With G0W0@ωB97X-D3(BJ)//ωB97X-D3(BJ), we obtain for gaseous NF2Br (name: bromodifluoroamine) (remark: not checked against measurements) a binding energy of occupied level 9 counted down from the HOMO, degenerate levels counted once of 20.2 eV, a binding energy of occupied level 10 counted down from the HOMO, degenerate levels counted once of 24.6 eV, a binding energy of occupied level 11 counted down from the HOMO, degenerate levels counted once of 27.8 eV, a binding energy of occupied level 12 counted down from the HOMO, degenerate levels counted once of 38.4 eV and a binding energy of occupied level 13 counted down from the HOMO, degenerate levels counted once of 40.8 eV.